First-principles data

We ran GGA-PBEsol on the band of the O-H stretch of weakly hydrogen-bonded OH bonded to Hf (the lower in wavenumber of 2 such; one mode per cell) at the reacting site after the step O-H* + HfI4 → O-HfI3* + HI on hydroxylated monoclinic HfO2(-111), with 2.3 terminal OH and 2.3 bridging OH per nm² (1.3 nm² cell) (remark: the product may have lower forms) and found that its mean length of the stretching bonds is 0.982 Å.